Computed values

With r2SCAN, we obtain for TiTa6Ru2 [C2/m] a nearest neighbours (Ta–Ta) of 2.73 Å, a nearest neighbours (Ti–Ru) of 2.73 Å and a nearest neighbours (Ta–Ru) of 2.75 Å.
Calculations on RbNbSBr4 [C2, #5] with r²SCAN+rVV10 yield a nearest neighbours (Nb–S) of 2.15 Å, a nearest neighbours (Nb–Br) of 2.53 Å and a nearest neighbours (Rb–Br) of 3.58 Å.